Calculations on Al on La's site next to a vacancy of O in hexagonal La2O3 (space group P-3m1) (charge -2, spin 1, on the O site with 4 La at a mean 2.39 Å, about C1 symmetry, nucleus: La with 6 O at 2.38 to 2.85 Å, 3.92 Å from the atom with the most spin) with PBEsol on HSE06 geometries (remark: hardly checked against measurements for such a metal; the ground state is unsure; probably depends on the cell's size; the orbital term is left out, and may be large; the isotropic part lacks core polarization) yield a ¹³⁹La isotropic hyperfine coupling constant of 35.0 MHz and a b(¹³⁹La) (A∥ = a_iso + 2b) of 6.64 MHz.

With r2SCAN on HSE06 geometries, we obtain for the C_O–La_Al pair in α-Al₂O₃ (charge -1, spin 1/2, about C1 symmetry, nucleus: La with 7 O at 2.15 to 3.03 Å and 1 C at 2.32 Å, part of the defect, 2.32 Å from the atom with the most spin) (remark: the isotropic part lacks core polarization) a ¹³⁹La isotropic hyperfine coupling constant of 603 MHz and a b(¹³⁹La) (A∥ = a_iso + 2b) of 60.6 MHz.